With DFT-r2SCAN, we obtain for triclinic ordered Cs₂Tl₂Te₂Se₀.₅S₀.₅ in P1̄ (-1.5% biaxial strain in the (001) plane) an energy difference ΔE with respect to the unstrained lattice of 1.418 meV atom⁻¹ and a mean biaxial stress (tension positive) of -0.331 GPa. With DFT-PBEsol, we obtain for orthorhombic Cs₃NbO₄ in Imm2 (-1.5% biaxial strain in the (001) plane) an energy difference ΔE with respect to the unstrained lattice of 1.974 meV atom⁻¹ and a mean biaxial stress (tension positive) of -0.724 GPa. Calculations on tetragonal Cu₄AgAl₅ in P4/mmm (-2.4% uniaxial strain along [110]) with DFT-PBEsol (remark: doubtful: the k-mesh, or the interpolation on it, may be too coarse) yield an energy difference ΔE with respect to the unstrained lattice of 2.945 meV atom⁻¹ and a uniaxial stress (tension positive) of -2.451 GPa. With PET-OMat-S (machine-learned potential), we obtain for tetragonal FeSbO₄ in I4₁md (+1.2% biaxial strain in the (001) plane) an energy difference ΔE with respect to the unstrained lattice of 2.789 meV atom⁻¹ and a mean biaxial stress (tension positive) of 3.175 GPa. Calculations on tetragonal TaSbRh₆ in P4/mmm (-1.2% uniaxial strain along [110]) with MACE-MPA-0 (machine-learned potential) yield an energy difference ΔE with respect to the unstrained lattice of 2.322 meV atom⁻¹ and a uniaxial stress (tension positive) of -4.184 GPa. Calculations on Y2GaAlN4 in C2/m (-1% uniaxial strain along [010]) with PET-OMAD-S (machine-learned potential) yield an energy difference ΔE with respect to the unstrained lattice of 0.512 meV atom⁻¹ and a uniaxial stress (tension positive) of -1.421 GPa. With rigid-ion Morse (force field), we obtain for rhombohedral MnO in R3̄m (-3.6% biaxial strain in the (0001) plane, other dimensions held) (remark: doubtful) an energy difference ΔE with respect to the unstrained lattice of 30.00 meV atom⁻¹ and a mean biaxial stress (tension positive) of -13.28 GPa. Calculations on ilmenite-type ZnGeO₃ (+2.25% shear strain between [0001] and [1-100]) with DFT-PBEsol yield an energy difference ΔE with respect to the unstrained lattice of 0.468 meV atom⁻¹ and a stress in shear of 0.676 GPa. Calculations on rhombohedral CdHg₂S₂Se in R3m (-0.75% biaxial strain in the (0001) plane) with GAM yield an energy difference ΔE with respect to the unstrained lattice of 1.028 meV atom⁻¹ and a mean biaxial stress (tension positive) of -0.582 GPa. Calculations on tetragonal FeCo₈ in I4/mmm (+2% uniaxial strain along [100]) with PET-OMat-S (machine-learned potential) yield an energy difference ΔE with respect to the unstrained lattice of 2.832 meV atom⁻¹ and a uniaxial stress (tension positive) of 3.966 GPa. Calculations on orthorhombic ZnNi₅ in Cmmm (-1.5% uniaxial strain along [100]) with PET-OMat-S (machine-learned potential) yield an energy difference ΔE with respect to the unstrained lattice of 0.986 meV atom⁻¹ and a uniaxial stress (tension positive) of -1.844 GPa. With Stillinger-Weber (force field), we obtain for trigonal Cd₆S₂SeTe₃ in P3m1 (-2.4% biaxial strain in the (10-10) plane, other dimensions held) an energy difference ΔE with respect to the unstrained lattice of 12.80 meV atom⁻¹ and a mean biaxial stress (tension positive) of -3.000 GPa.